When V2Ga in #139 is calculated with OFR2, the electronic DOS in a window of about ±0.2 eV centered on the Fermi energy is 0.904 states/eV per atom and the average electron speed at the Fermi level is 2.698 10⁵ m/s.
We ran PBEsol on Ga2NP in #160 and found that its electronic DOS in a window of about ±0.2 eV centered on the Fermi energy is 0.082 states/eV per atom, its direction-averaged ωp is 1.558 eV, its basal-plane Drude plasma energy ħω_p is 1.746 eV, its Drude ħω_p (c-axis component) is 1.090 eV, its directionally averaged resistivity–mean free path product is 88.92 10⁻¹⁶ Ω m² and its resistivity–mean free path product in the basal plane is 70.27 10⁻¹⁶ Ω m².
We ran LDA on Zr6RhNi in #200 (with the lattice vectors of Nb6RhNi) and found that its electronic DOS in a window of about ±0.2 eV centered on the Fermi energy is 0.980 states/eV per atom.
We ran HSE06 on LaPdSi in #109 ([110] axis strained uniaxially by +1.5%) and found that its electronic DOS in a window of about ±0.2 eV centered on the Fermi energy is 0.458 states/eV per atom, its strain-induced change in total energy is 1.463 meV atom⁻¹ and its uniaxial stress (+ tensile, − compressive) is 1.355 GPa.
We ran r2SCAN+rVV10 on TiMoS3Se in P3m1 and found that its electronic DOS in a window of about ±0.2 eV centered on the Fermi energy is 0.351 states/eV per atom.
We ran HSE12s on LaCuZn2Al in #44 and found that its electronic DOS in a window of about ±0.2 eV centered on the Fermi energy is 0.631 states/eV per atom.
We ran vdW-DF2 on Sr2Ir2InSi in #99 and found that its electronic DOS in a window of about ±0.2 eV centered on the Fermi energy is 0.563 states/eV per atom.
We ran r2SCAN on RhCuAl4 in P3m1 and found that its electronic DOS in a window of about ±0.2 eV centered on the Fermi energy is 0.379 states/eV per atom, its direction-averaged ωp is 6.713 eV, its basal-plane Drude plasma energy ħω_p is 6.688 eV, its Drude ħω_p (c-axis component) is 6.764 eV, its directionally averaged resistivity–mean free path product is 10.01 10⁻¹⁶ Ω m² and its resistivity–mean free path product in the basal plane is 10.03 10⁻¹⁶ Ω m².
We ran LDA on HfZrMoRh in P4mm and found that its electronic DOS in a window of about ±0.2 eV centered on the Fermi energy is 0.817 states/eV per atom and its average electron speed at the Fermi level is 3.389 10⁵ m/s.
We ran LAK on Pd2Al in #36 (with the lattice vectors of Au2Al) and found that its electronic DOS in a window of about ±0.2 eV centered on the Fermi energy is 0.335 states/eV per atom.
When WMoIrPt in Pmmm is calculated with rev-vdW-DF2, the electronic DOS in a window of about ±0.2 eV centered on the Fermi energy is 0.603 states/eV per atom and the average electron speed at the Fermi level is 4.896 10⁵ m/s.
When A15 Cr3Si ((001) biaxial strain, ε = -2.4%) is calculated with LDA, the electronic DOS in a window of about ±0.2 eV centered on the Fermi energy is 0.643 states/eV per atom.
When Ca2FeCo3Si2P2 in #5 ((001) biaxial strain, ε = +2.4%) is calculated with HSE06, the electronic DOS in a window of about ±0.2 eV centered on the Fermi energy is 0.216 states/eV per atom, the strain-induced change in total energy is 13.31 meV atom⁻¹ and the average of the two in-plane principal stresses (tension taken as positive) is 5.971 GPa.
When Zr4RuCu in #65 ((100) biaxial strain, ε = -0.5%) is calculated with PBEsol, the electronic DOS in a window of about ±0.2 eV centered on the Fermi energy is 0.628 states/eV per atom, the strain-induced change in total energy is 0.572 meV atom⁻¹ and the average of the two in-plane principal stresses (tension taken as positive) is -0.993 GPa.
When Li3Ga in #225 is calculated with r2SCAN-L, the electronic DOS in a window of about ±0.2 eV centered on the Fermi energy is 0.395 states/eV per atom and the average electron speed at the Fermi level is 8.081 10⁵ m/s.
We ran PBEsol on HfZn3Ga3 in R-3m and found that its electronic DOS in a window of about ±0.2 eV centered on the Fermi energy is 0.292 states/eV per atom, its GH is 51.05 GPa, its E_VRH is 128.5 GPa, its elastic stiffness coefficient c11 is 189.4 GPa, its elastic stiffness coefficient c12 is 57.84 GPa and its elastic stiffness coefficient c13 is 38.45 GPa.